Computed values

formula, system, theory, remark, result
a free-standing (211) film of 5 cation layers cut from antipolar orthorhombic (Pbca) Hf0.5Zr0.5O2, "indexed on a 10.0 × 5.2 × 5.1 Å cell, Hf and Zr in alternate planes, with 8 H2O taken up on each face per 90 Å² cell", r²SCAN+rVV10, not checked against measurements, E_form from bulk monoclinic P21/c and free molecular H₂O at 0 K -52.6 meV per cation
a free-standing (011) film of 8 cation layers cut from non-polar orthorhombic (Pbcn) HfO2, "indexed on a 4.9 × 5.7 × 5.2 Å cell, with 2 H2O taken up on each face per 38 Å² cell", r²SCAN on r²SCAN+rVV10 geometries, not checked against measurements, E_form from bulk monoclinic P21/c and free molecular H₂O at 0 K 205.6 meV per cation; energy of the parent bulk crystal relative to the bulk monoclinic (P21/c) phase 92.7 meV per cation